Computed values

At the r2SCAN level, Co<sub>13</sub>Ga<sub>3</sub> (space group Amm2, #38) shows an E<sub>form</sub> of -0.02 eV/atom.
At the r2SCAN level, Zr<sub>3</sub>Cu<sub>5</sub> (space group Cmcm, #63) shows an E<sub>form</sub> of -0.10 eV/atom.
At the r2SCAN+rVV10 level, CrRuTe3 (space group C2/m) shows an E<sub>form</sub> of -0.31 eV/atom.
According to r2SCAN, hollandite TiO<sub>2</sub> has an E<sub>form</sub> of -3.26 eV/atom. Experimentally, TiO2 (phase not stated) has a formation enthalpy of -939.7 kJ/mol (298.15 K).
At the r2SCAN level, Nb2CoB2 (space group P4/mbm) shows an E<sub>form</sub> of -0.66 eV/atom.
According to r2SCAN+rVV10, RuWO<sub>6</sub> (space group P2<sub>1</sub>, #4) has an E<sub>form</sub> of -1.56 eV/atom.
At the r2SCAN level, Pr<sub>2</sub>Cd<sub>6</sub>O<sub>8</sub>(O<sub>2</sub>) (space group C2/m, #12) shows an E<sub>form</sub> of -1.80 eV/atom.
At the r2SCAN level, Sc3RuC4 (space group Immm) shows an E<sub>form</sub> of -0.58 eV/atom.
At the r2SCAN level, Cu<sub>2</sub>GeO<sub>5</sub> (space group P-1, #2) shows an E<sub>form</sub> of -1.00 eV/atom.
At the r2SCAN+rVV10 level, NbF<sub>4</sub> (space group C2/m, #12) shows an E<sub>form</sub> of -3.27 eV/atom.
At the r2SCAN level, ScNbN<sub>2</sub> (space group P6<sub>3</sub>/mmc, #194) shows an E<sub>form</sub> of -1.87 eV/atom.
At the r2SCAN+rVV10 level, BiSbF (space group P2<sub>1</sub>/m, #11) shows an E<sub>form</sub> of -1.08 eV/atom.
At the r2SCAN+rVV10 level, HoCCl<sub>6</sub> (space group P-1, #2) shows an E<sub>form</sub> of -1.49 eV/atom.
According to HSEsol, KLiMg<sub>2</sub>Sb<sub>2</sub> (space group P-3m1, #164) has an E<sub>form</sub> of -0.63 eV/atom.
At the PBEsol level, Pd<sub>5</sub>Te (space group C2/m, #12) shows an E<sub>form</sub> of -0.19 eV/atom.
At the r2SCAN level, FePdPt (space group P4mm) shows an E<sub>form</sub> of -0.24 eV/atom.
At the r2SCAN level, In<sub>3</sub>C (space group R-3m, #166) shows an E<sub>form</sub> of 0.27 eV/atom.
At the r2SCAN+rVV10 level, ZnIn<sub>2</sub>SnO<sub>6</sub> (space group Ibca, #73) shows an E<sub>form</sub> of -1.84 eV/atom.
According to r2SCAN, CaY<sub>2</sub>Ag<sub>2</sub>O<sub>5</sub> (space group Pmmn, #59) has an E<sub>form</sub> of -2.50 eV/atom.
At the r2SCAN+rVV10 level, RhZn<sub>3</sub>As<sub>3</sub> (space group R-3, #148) shows an E<sub>form</sub> of -0.08 eV/atom.
At the r2SCAN+U level, BaNi2Cl6 (space group P-1) shows an E<sub>form</sub> of -1.63 eV/atom.
At the r2SCAN level, CaCuNiTe<sub>3</sub> (space group Ama2, #40) shows an E<sub>form</sub> of -0.55 eV/atom.
According to r2SCAN, Li<sub>8</sub>LuScTi<sub>4</sub>Te<sub>13</sub> (space group P3m1, #156) has an E<sub>form</sub> of -1.10 eV/atom.
At the r2SCAN+rVV10 level, SnSb<sub>2</sub>Se<sub>3</sub>S (space group Pmc2<sub>1</sub>, #26) shows an E<sub>form</sub> of -0.34 eV/atom.